In<sub>6</sub>Al<sub>2</sub>N<sub>7</sub>Sb (space group Cm); DFT (r2SCAN); calculated band gap E<sub>g</sub>: 0.00 eV
ZnSiN<sub>2</sub> (space group R3m), +1.6% biaxial strain in the (0001) plane, other dimensions held; PBE0@PBE; calculated band gap E<sub>g</sub>: 2.52 eV